crystal & symmetry & method & remark & smallest vertical gap to the next band up among states near the conduction band edge [eV] & splitting between the lowest and next conduction bands at the conduction band minimum [eV] \\
\hline
AgCl & Pm-3m & r²SCAN+rVV10 & or more & 5.00 & 5.00 \\